Computed values

Within transition-state theory on optB88-vdW//r2SCAN+rVV10, the reaction O-H* + HfCp(NMe2)3 → O-Hf(C5H5)(NMe2)2* + HNMe2 (HfCp(NMe2)3 = (cyclopentadienyl)tris(dimethylamido)hafnium) at a full inhibitor layer of benzotriazole (bound by benzotriazole + OH* → C6H4N3* + H2O; 4.2 per nm²) on amorphous HfO2 with 6.7 OH per nm² (1.19 nm² cell, gas at 10 Pa) (remark: not checked against measurements; a surface atom is drawn up, over an unknown barrier; from a constrained structure, not a true saddle; one patch of a glass that a learned potential made; with estimated vibrations) is found to have a log10 k_fwd (k_fwd in s⁻¹, adsorbed reactant) at 250 °C of -33.8.